{"formula": "an N dangling bond (backed by two Si) near the interface of SiO2 on Si3N4 (model 2)", "case": "5.1 Å into the amorphous Si3N4 from interface 1", "xc": "HISS", "remark": "one site in one model; the glass itself may hold the carrier; the same calculation in HSE06 missed its lab check", "transition level above valence band of amorphous Si3N4 (+1/0) [eV]": 0.63}